Computed values

- rhombohedral Bi₃LaBa₃ (space group R3c), temperature: 300: r2SCAN lattice thermal conductivity κL in the c direction at 300 K from the phonon BTE with the r2SCAN functional 0.99 W/m·K
- tetragonal Ti₅Si₃ (pentatitanium trisilicide) (space group I4/mcm): r2SCAN site magnetic moment (max.) 0.43 μ_B, spontaneous magnetization 0.00 T, absolute spin polarisation at the Fermi level 0.00 %, magnetic energy difference ΔE = E_other − EFM (lowest-energy other order) -16.3 meV per magnetic atom
- orthorhombic CrGaF₆ (space group Imma): Boltzmann equation in the hybrid HSE06 (remark: without scattering by spins) κph anisotropy ratio (max/min, 300 K, HSE06-BTE) 1.05, lattice thermal conductivity along the least conductive direction at 300 K (BTE, HSE06) 6.99 W/m·K, Tr(κph)/3 at 300 K at the HSE06 level 7.2 W/m·K
- rhombohedral CoFe₃Si₄ (space group R3): r2SCAN density 6.52 g/cm3, E_hull (compound itself excluded from the hull) -2 meV per atom, cohesive energy 5.01 eV per atom, density of states at the Fermi energy 0.40 per eV per atom
- cubic CsW₂NO₂F₁₄ (space group Pa3̄): r2SCAN+rVV10 enthalpy of formation -2.48 eV per atom
- delafossite CuCoO2 (space group R-3m): r2SCAN+U highest zone-centre vibrational wavenumber excluding the longitudinal-optical (LO) shift 738 cm^-1, IR intensity ratio I_max/ΣI 80 %, IR intensity of the strongest mode 1128 km/mol per formula unit, volume-normalized sum of all IR mode intensities 35.79 km/mol per Å³, frequency of the most intense IR-active mode 618 cm^-1
- rhombohedral ZrBiYO₄Se (space group R3m): HSE06 calculated band gap 3.29 eV
- hexagonal SnCuTi (space group P6₃mc): r2SCAN+rVV10 enthalpy of formation -0.27 eV per atom
- monoclinic BiSr₄O₇ (space group P2₁): r2SCAN modulus of rigidity (G) 41 GPa, Young modulus 106 GPa
- NaZn2Cr2O10H3 (space group C2/m): HSE06 calculated direct gap Eg^dir 3.83 eV
- HgAs2O6 (space group P-31m), temperature: 300, grain: 50: Boltzmann equation in PET-MAD, on a structure that the potential relaxed and DFT didn't orientationally averaged κph at T = 300 K from the BTE with MLIP force constants 8.11 W/m·K, largest principal value of the lattice thermal conductivity tensor at 300 K (machine learning interatomic potential, phonon BTE) 10.43 W/m·K, lattice thermal conductivity along the least conductive direction at 300 K (BTE, machine-learned potential) 3.47 W/m·K, ratio of maximum to minimum directional lattice thermal conductivity at 300 K from the Boltzmann transport equation with a machine learning interatomic potential 3.00, average lattice thermal conductivity without isotope scattering at 300 K from the Boltzmann transport equation with a machine-learned interatomic potential 8.14 W/m·K, mean frequency-normalised phonon linewidth at 300 K from MLIP-based Boltzmann transport 1.12 %
- orthorhombic TiGe₇O₁₆ (space group Cmmm): r2SCAN magnetic moment per atom 0.00 Bohr magnetons per atom